orthorhombic Mn2ZnF6 in #58; r²SCAN+U; electric field gradient V_zz at Zn -2.71 ×10²¹ V/m²; zinc electric field gradient (EFG) asymmetry parameter 0.75; absolute value of the nuclear quadrupole coupling constant of zinc 7.99 MHz; highest zero-field quadrupole resonance frequency of the Zn nuclei 2.20 MHz; electric field gradient V_zz at Mn 1.52 ×10²¹ V/m²; manganese electric field gradient (EFG) asymmetry parameter 0.78